According to PET-OMat-S (machine-learned potential), HfNbO₄ (#109) has a bulk modulus of 208 GPa.